Formula, Space group, Method, Result
dihafnium silicide(112), I4/mcm, PBEsol, surface energy 2.44 J m-2
tetradymite-type Bi₂Te₂Se, -, rev-vdW-DF2, volume per atom 32.9 Å³ per atom
potassium uranate(001), I4/mmm, r2SCAN, surface energy 0.23 J m-2
ThCr2Ge2C, P4/mmm, r2SCAN, "highest magnetic moment on any atom 1.77 Bohr magnetons; saturation magnetization 0.00 T; absolute value of the spin polarization at EF 0.00 %; lowest energy among non-FM spin configurations, referenced to FM -8 meV per magnetic atom"